DFT results

We ran DFT-HSE06 on LiAg₃TiSe₂S₂ in Cmm2, no. 35 (remark: doubtful: it includes the strain energy of another functional's geometry) and found that its energy of mixing from LiAg3TiSe4 and LiAg3TiS4 in the P-43m structure is -0.363 meV/atom.
We ran SevenNet-0+D3(BJ) (machine-learned potential) on LiAg₃TiSeS₃ in R3m, no. 160 (remark: doubtful: the cell and its end members may not have kept one structure) and found that its energy of mixing from LiAg3TiSe4 and LiAg3TiS4 in the P-43m structure is -9.57 meV/atom.